DFT results

lonsdaleite (C) by LDA => lowest optical phonon frequency at Γ (imaginary shown as negative) 530.2 cm^-1
TiZr2Ta5Si4 in Cmm2 by r²SCAN => maximum distance from Si to its first-shell neighbors 2.713 Å
InGa2N2As in P3m1, -3% biaxial strain in the (11-20) plane by GGA-PBEsol => unit-cell edge length a 3.491 Å, unit-cell edge length c 8.674 Å, mass density 6.307 g cm⁻³, ⟨dNN⟩ 2.057 Å, minimum distance from In to its nearest neighbors 2.141 Å, maximum distance from In to its first-shell neighbors 2.157 Å
ordered Al₀.₅Ga₀.₅P₀.₅As₀.₅ in Pmc2₁, sheared by +3.6% between the [001] and [010] axes by GFN1-xTB (tight binding) => energy difference ΔE with respect to the unstrained lattice 2.441 meV/atom, shear stress 0.979 GPa
Hf₂TiRuN₄ in Pmmm, pressurized to 2 GPa by GGA-PBE => mean atomic volume 10.8 Å^3/atom
LaRu₂P₂ in I4/mmm, under biaxial strain of -1.2% in the (110) plane by r²SCAN => strain component in the direction normal to (110) 0.504 %
Mg₆Se₅Te in P3m1 by GGA-PBE => directionally averaged hole effective mass (harmonic mean) 0.527 m_e, VRH shear modulus G 14.95 GPa, VRH Young's modulus 40.14 GPa, elastic stiffness coefficient c11 64.36 GPa, elastic stiffness coefficient c12 34.69 GPa
ordered Ta₀.₅Nb₀.₅Co₂ in P-6m2, (0001) biaxial strain, ε∥ = +2.4%, ε⊥ = 0 by GGA-PBEsol => ⟨dNN⟩ 2.500 Å, maximum distance from Ta to its first-shell neighbors 2.944 Å
AlCu in R-3m, [0001] axis strained by +1.5%, remaining dimensions unchanged by GGA-PBE => D(E) averaged from about 0.2 eV below to about 0.2 eV above EF 0.328 states/eV per atom, mean Fermi speed 9.420 10⁵ m/s, energy difference ΔE with respect to the unstrained lattice 2.076 meV/atom, stress along the uniaxial loading direction (positive for tension) 3.486 GPa
PbZnSeTe in R3m, on the lattice of PbSnSeTe by GGA-PBE => lowest optical phonon frequency at Γ (imaginary shown as negative) 20.86 cm^-1
4H-ZnS, initial structure: P63mc, variant 1 by GW (G₀W₀@PBE) => theoretical band gap Eg 3.12 eV [observed: band gap = 3.85 eV (4H)]
ordered Zr₀.₅Ti₀.₅N in P4/mmm, +1% uniaxial deformation along [001] by PET-OMat-S (machine-learned potential) => mean atomic volume 11.1 Å^3/atom
TeMoO₆ in P4mm by GGA-PBEsol => lowest optical phonon frequency at Γ (imaginary shown as negative) -105.5 cm^-1
ordered Hf₀.₅Zr₀.₅C in P4/mmm by r²SCAN => bulk elastic modulus 241 GPa
ordered PdSi₀.₅Ge₀.₅ in Pmc2₁ by GGA-PBEsol => mass density 8.571 g cm⁻³, ⟨dNN⟩ 2.451 Å, unit-cell edge length a 3.514 Å, lattice parameter b 6.154 Å, unit-cell edge length c 5.618 Å, avg. NN distance at the Pd site (10 neighbors) 2.685 Å
ordered GaP₀.₇₅As₀.₂₅ in Cm, -3% uniaxial deformation along [010] by PET-OMAD-S (machine-learned potential) => mean atomic volume 20.4 Å^3/atom